Calculated properties

Compound; Space group; Theory; Average distance from Cr to its 8 nearest neighbors [Å]
intermetallic Ti2V10Cr3Mo; Pmmm, #47; DFT-r2SCAN; 2.576
intermetallic V4Cr5; C2/m, #12; DFT-r2SCAN; 2.486